Computed values

K$_{2}$ZnZr$_{2}$F$_{12}$·6H$_{2}$O [P2$_{1}$/c]; r2SCAN; O 2p electron count per atom (filled states): 5.1; oxygen 2p band centre (filled states only, valence band top at zero): -3.46 eV; H 1s electron count per atom (filled states): 0.3; hydrogen 1s band centre (filled states only, valence band top at zero): -6.51 eV; F 2p electron count per atom (filled states): 5.6; fluorine 2p band centre (filled states only, valence band top at zero): -2.58 eV
Cr2 Si1 V1 [Ama2]; r2SCAN; V 3d electron count per atom (filled states): 4.0; occupied V 3d band center relative to the Fermi level: -2.15 eV; Cr 3d electron count per atom (filled states): 5.3; occupied Cr 3d band center relative to the Fermi level: -2.20 eV; Si 3p electron count per atom (filled states): 3.0; occupied Si 3p band center relative to the Fermi level: -4.17 eV
Ce3 Cu4 Ge4 [Immm]; r2SCAN; Ge 4s electron count per atom (filled states): 1.4; occupied Ge 4s band center relative to the Fermi level: -8.58 eV; Ge 4p electron count per atom (filled states): 3.1; occupied Ge 4p band center relative to the Fermi level: -2.53 eV
Co2 Si1 Zr2 [C2/c]; r2SCAN; Zr 4d electron count per atom (filled states): 3.1; occupied Zr 4d band center relative to the Fermi level: -2.26 eV; Co 3d electron count per atom (filled states): 7.9; occupied Co 3d band center relative to the Fermi level: -1.89 eV; Si 3p electron count per atom (filled states): 3.1; occupied Si 3p band center relative to the Fermi level: -3.71 eV
Ge1 Sb3 Se6 [R3]; r2SCAN+rVV10; Se 4p electron count per atom (filled states): 4.4; occupied Se 4p band center relative to the Fermi level: -2.56 eV
Ge1 Ni3 Sc2 [R$\bar{3}$m]; r2SCAN; Ge 4p electron count per atom (filled states): 3.3; occupied Ge 4p band center relative to the Fermi level: -4.10 eV
K5 O6 Tc1 [C2/m]; r2SCAN; K 3p electron count per atom (filled states): 5.9; potassium 3p band centre (filled states only, valence band top at zero): -12.28 eV; Tc 4d electron count per atom (filled states): 4.2; technetium 4d band centre (filled states only, valence band top at zero): -4.20 eV; O 2p electron count per atom (filled states): 5.0; oxygen 2p band centre (filled states only, valence band top at zero): -1.48 eV
Mg2 Mn1 O6 Pu1 [R3]; r2SCAN+U; Mn 3d electron count per atom (filled states): 4.8; manganese 3d band centre (filled states only, valence band top at zero): -4.34 eV; Pu 6d electron count per atom (filled states): 1.5; plutonium 6d band centre (filled states only, valence band top at zero): -4.01 eV; Pu 5f electron count per atom (filled states): 4.8; plutonium 5f band centre (filled states only, valence band top at zero): -1.32 eV
LiUPuSe4 [Imma]; r2SCAN+rVV10; U 6d electron count per atom (filled states): 2.3; U 5f electron count per atom (filled states): 2.9; occupied U 5f band center relative to the Fermi level: -1.22 eV; Pu 6d electron count per atom (filled states): 2.0; Pu 5f electron count per atom (filled states): 5.3; occupied Pu 5f band center relative to the Fermi level: -1.16 eV
Au1 Cu1 Mg1 O4 [Imma]; r2SCAN+U; Cu 3d electron count per atom (filled states): 9.0; copper 3d band centre (filled states only, valence band top at zero): -4.82 eV; Au 5d electron count per atom (filled states): 8.7; gold 5d band centre (filled states only, valence band top at zero): -4.11 eV; O 2p electron count per atom (filled states): 5.1; oxygen 2p band centre (filled states only, valence band top at zero): -3.39 eV
YScMg [P4/nmm]; r2SCAN; Y 4d electron count per atom (filled states): 2.4; occupied Y 4d band center relative to the Fermi level: -0.98 eV; Sc 3d electron count per atom (filled states): 1.7; occupied Sc 3d band center relative to the Fermi level: -0.82 eV
La2(C4O4)(SO4)2·4H2O [P21/c]; r2SCAN+rVV10; La 5d electron count per atom (filled states): 1.1; lanthanum 5d band centre (filled states only, valence band top at zero): -5.15 eV; La 4f electron count per atom (filled states): 0.2; lanthanum 4f band centre (filled states only, valence band top at zero): -3.69 eV; H 1s electron count per atom (filled states): 0.4; hydrogen 1s band centre (filled states only, valence band top at zero): -7.85 eV
As2 Ge1 Sr1 [C2/c]; r2SCAN+rVV10; Ge 4s electron count per atom (filled states): 1.3; germanium 4s band centre (filled states only, valence band top at zero): -9.38 eV; Ge 4p electron count per atom (filled states): 2.5; As 4s electron count per atom (filled states): 1.7; arsenic 4s band centre (filled states only, valence band top at zero): -10.31 eV; As 4p electron count per atom (filled states): 4.0
B1 Rh3 Si1 [P2$_{1}$/m]; r2SCAN; Rh 4d electron count per atom (filled states): 8.3; occupied Rh 4d band center relative to the Fermi level: -3.06 eV; Si 3p electron count per atom (filled states): 2.6; occupied Si 3p band center relative to the Fermi level: -4.50 eV; B 2p electron count per atom (filled states): 2.3; occupied B 2p band center relative to the Fermi level: -5.20 eV
C$_{16}$H$_{28}$Cl$_{2}$N$_{4}$NiO$_{8}$ [P$\bar{1}$]; r2SCAN+rVV10; C 2p electron count per atom (filled states): 2.8; carbon 2p band centre (filled states only, valence band top at zero): -5.53 eV; O 2p electron count per atom (filled states): 4.7; oxygen 2p band centre (filled states only, valence band top at zero): -3.90 eV; Cl 3p electron count per atom (filled states): 1.4; chlorine 3p band centre (filled states only, valence band top at zero): -8.47 eV
P3 V1 [Imm2]; r2SCAN; V 3d electron count per atom (filled states): 4.1; occupied V 3d band center relative to the Fermi level: -2.26 eV; P 3p electron count per atom (filled states): 3.4; occupied P 3p band center relative to the Fermi level: -4.40 eV
CsH3P2O7·H2O [P-1]; r2SCAN; Cs 5p electron count per atom (filled states): 6.0; cesium 5p band centre (filled states only, valence band top at zero): -5.03 eV; H 1s electron count per atom (filled states): 0.4; hydrogen 1s band centre (filled states only, valence band top at zero): -6.55 eV; P 3p electron count per atom (filled states): 1.1; phosphorus 3p band centre (filled states only, valence band top at zero): -5.26 eV
monoclinic C₅H₃AgN₆ [P2₁/c]; r2SCAN+rVV10; H 1s electron count per atom (filled states): 0.6; hydrogen 1s band centre (filled states only, valence band top at zero): -6.92 eV
Ba5 I4 Sn1 [I4/m]; r2SCAN+rVV10; Ba 5p electron count per atom (filled states): 6.0; occupied Ba 5p band center relative to the Fermi level: -14.99 eV; Sn 5s electron count per atom (filled states): 1.7; occupied Sn 5s band center relative to the Fermi level: -6.66 eV; Sn 5p electron count per atom (filled states): 4.5; occupied Sn 5p band center relative to the Fermi level: -1.24 eV
Ga2 I3 In1 [I4/mmm]; r2SCAN+rVV10; In 5s electron count per atom (filled states): 1.9; indium 5s band centre (filled states only, valence band top at zero): -3.49 eV; In 5p electron count per atom (filled states): 1.1; Ga 4s electron count per atom (filled states): 2.0; gallium 4s band centre (filled states only, valence band top at zero): -4.59 eV; Ga 4p electron count per atom (filled states): 1.1
La3CoAl3Sn2 [P-62m]; r2SCAN; Al 3p electron count per atom (filled states): 2.1; occupied Al 3p band center relative to the Fermi level: -2.75 eV; Sn 5s electron count per atom (filled states): 1.3; occupied Sn 5s band center relative to the Fermi level: -7.32 eV; Sn 5p electron count per atom (filled states): 2.8; occupied Sn 5p band center relative to the Fermi level: -2.04 eV
Ca1 La1 Mn1 Nb1 O6 [Pc]; r2SCAN+U; Nb 4d electron count per atom (filled states): 2.5; niobium 4d band centre (filled states only, valence band top at zero): -4.90 eV; O 2p electron count per atom (filled states): 5.0; oxygen 2p band centre (filled states only, valence band top at zero): -3.43 eV
C1 N1 Ni6 Zn2 [P4/mmm]; r2SCAN; Ni 3d electron count per atom (filled states): 8.8; occupied Ni 3d band center relative to the Fermi level: -2.00 eV; Zn 3d electron count per atom (filled states): 10; occupied Zn 3d band center relative to the Fermi level: -7.30 eV; C 2p electron count per atom (filled states): 3.6; occupied C 2p band center relative to the Fermi level: -5.86 eV
GdFe4Al8 [I4/mmm]; r2SCAN; Gd 5d electron count per atom (filled states): 2.6; occupied Gd 5d band center relative to the Fermi level: -2.57 eV; Gd 4f electron count per atom (filled states): 7.0; occupied Gd 4f band center relative to the Fermi level: -4.89 eV; Fe 3d electron count per atom (filled states): 6.9; occupied Fe 3d band center relative to the Fermi level: -2.28 eV